compound	symmetry	case	method	remark	result
cubic RuSi	Pm-3m	vacancy-mediated Rh diffusion, on the Ru sublattice, in a pair with one Ru vacancy	PBEsol on r2SCAN geometries	the same calculation in r2SCAN missed its lab check; an upper bound; sensitive to the numerical settings	Q at fixed vacancy concentration 3.88 eV
aqueous conversion of [Hf(C6H6NO6)(OH)(H2O)3] (dodecahedral, singlet, ligand bound by 1 amine N and 3 carboxyl O) to [Hf(C6H6NO6)(OH)(H2O)2] (capped trigonal prismatic, singlet, ligand bound by 1 amine N and 3 carboxyl O)	-	balanced by liquid water; ligand, in any protonation state: nitrilotriacetate	ωB97M-V/SMD//B3LYP-D4 with 12 explicit outer waters and a learned potential's vibrations	not checked against measurements; unsure by about 10 kJ/mol	ΔG°(25 °C) 12.0 kJ/mol
(100)-oriented HfF4 surface	-	ligand transfer F* + HBr → Br* + HF, which hands Br to a top Hf atom (originally bonded to 6 F), surface unit cell of 1.52 nm²	r2SCAN+rVV10	not checked against measurements	most strongly bound state energy found, relative to the isolated reactants -0.81 eV; ΔE from the most strongly bound state found to the isolated products 1.05 eV
reaction of WOF4 with HBr to form WOBrF3 and HF in the gas phase	-	-	r2SCAN-D4//ωB97X-D3(BJ)	the same calculation in ωB97M-V missed its lab check on transition metals' reaction enthalpies	ΔH_rxn at 298 K 31.4 kJ/mol